1. Ba4Cu4Co2O4SeS3 (Amm2): DFT (r2SCAN) (remark: doubtful: the cells may be in different spin or electronic states, so their differences needn't come from the stated change) net spin moment 0.31 μ_B/atom
2. GaAl3N2P2(11-20) slab (P3m1), 3.5 Å slab: HISS electron affinity (EA) 2.77 eV
3. YPt2Ge2 (P4/nmm): DFT-PBEsol mean density of states in a window of roughly ±0.2 eV centred on EF 0.550 states/eV per atom
4. Ba4Ru3O10 (Cmce): MACE-MPA-0 (machine-learned potential) formation enthalpy -2.03 eV/atom
5. tetragonal YSF, Te substitutional on S (Te_S), substituted fraction x = 1/8: DFT (r2SCAN) energy of substitution 2.43 eV
6. TaNbMo2(010) slab (Cmm2), 9.2 Å slab: HSE12 WF 4.80 eV
7. Ir3Co4 (P-1): DFT-PBEsol mean density of states in a window of roughly ±0.4 eV centred on EF 1.368 states/eV per atom, spin polarisation near the Fermi level -6.09 %, Voigt–Reuss–Hill shear modulus 176.8 GPa, Hill-averaged Young's modulus 442.3 GPa, largest atomic spin magnetic moment 1.443 Bohr magnetons, isotropic Poisson ratio (VRH) 0.251
8. Ca2AlSi(010) slab (Amm2), 15.5 Å slab: hybrid DFT (HSE06) calculated energy gap 0.00 eV